HSE06-D3(BJ) on r2SCAN+rVV10 geometries predicts that one Si atom on free-standing monolayer h-BN with a four-atom hole (one N and its three neighbours) whose 6 rim atoms each carry one H (remark: barely checked against measurements) has a binding energy at the most stable site (relative to the free atom, positive if bound) of 0.94 eV and a change in adsorption energy from the pristine sheet to the deepest site, negative if more strongly bound of -0.16 eV.